Simulation summary

rVV10 gives Pb<sub>3</sub>SrO<sub>4</sub> in No. 6 (remark: doubtful) a directionally averaged hole effective mass (harmonic mean) of 0.674 m0.
r²SCAN gives ordered ZnSe<sub>0.8</sub>Te<sub>0.2</sub> in No. 44 a directionally averaged hole effective mass (harmonic mean) of 0.310 m0, a Voigt–Reuss–Hill shear modulus of 28.98 GPa, a Hill Young's modulus E<sub>H</sub> of 75.12 GPa, a Poisson's ratio ν<sub>H</sub> in the Hill approximation of 0.296, an isotropic aggregate V<sub>P</sub> of 4.317 km s⁻¹ and an isotropic aggregate V<sub>S</sub> of 2.323 km s⁻¹.
LDA predicts that Na<sub>3</sub>SeO<sub>4</sub>H in No. 215 has a directionally averaged hole effective mass (harmonic mean) of 1.315 m0.
r²SCAN predicts that LaCsSe<sub>2</sub> in No. 166 has a directionally averaged hole effective mass (harmonic mean) of 0.687 m0.
PBEsol gives Zn<sub>2</sub>MgSe<sub>3</sub> in No. 115 a directionally averaged hole effective mass (harmonic mean) of 0.354 m0, a Voigt–Reuss–Hill shear modulus of 22.56 GPa, a Hill Young's modulus E<sub>H</sub> of 59.98 GPa, a second-order elastic constant C<sub>11</sub> of 96.86 GPa and a second-order elastic constant C<sub>12</sub> of 28.87 GPa.
PBEsol gives GaCd<sub>2</sub>CuS<sub>4</sub> in No. 82 a directionally averaged hole effective mass (harmonic mean) of 0.287 m0, a Voigt–Reuss–Hill shear modulus of 25.24 GPa, a Hill Young's modulus E<sub>H</sub> of 67.89 GPa, a second-order elastic constant C<sub>11</sub> of 94.95 GPa and a second-order elastic constant C<sub>12</sub> of 63.70 GPa.
LDA predicts that NbTlBa<sub>2</sub>O<sub>6</sub> in No. 87 (remark: doubtful) has a directionally averaged hole effective mass (harmonic mean) of 0.864 m0.
r²SCAN predicts that Na<sub>3</sub>TeO<sub>4</sub>Cl in No. 215 (remark: doubtful) has a directionally averaged hole effective mass (harmonic mean) of 3.044 m0.
r2SCAN+rVV10 gives SnZnSeTe in P63mc a directionally averaged hole effective mass (harmonic mean) of 0.250 m0.
r2SCAN+D3(BJ)-ATM gives KNaTl2O2 in Cm a directionally averaged hole effective mass (harmonic mean) of 1.450 m0.
optB86b-vdW predicts that V<sub>2</sub>YLaO<sub>8</sub> in No. 82 has a directionally averaged hole effective mass (harmonic mean) of 2.227 m0.
PBEsol predicts that NaAsS<sub>2</sub> in No. 9 (remark: doubtful) has a directionally averaged hole effective mass (harmonic mean) of 0.865 m0.
LDA gives In<sub>2</sub>SeBr<sub>6</sub> in No. 87 a directionally averaged hole effective mass (harmonic mean) of 0.823 m0, a Voigt–Reuss–Hill shear modulus of 7.09 GPa, a Hill Young's modulus E<sub>H</sub> of 19.54 GPa, a second-order elastic constant C<sub>11</sub> of 45.79 GPa, a second-order elastic constant C<sub>12</sub> of 12.24 GPa and a second-order elastic constant C<sub>13</sub> of 21.29 GPa.
LDA predicts that Bi<sub>2</sub>S<sub>2</sub>BrI in No. 25 (remark: doubtful: it relaxed to a cell whose proportions differ from the given one's by over 8%) has a directionally averaged hole effective mass (harmonic mean) of 0.376 m0.
r2SCAN+D3(BJ) predicts that Sc<sub>2</sub>O<sub>2</sub>IBr in No. 12 (remark: doubtful) has a directionally averaged hole effective mass (harmonic mean) of 0.789 m0.
TASK gives ZnCsP in No. 194 a directionally averaged hole effective mass (harmonic mean) of 0.270 m0.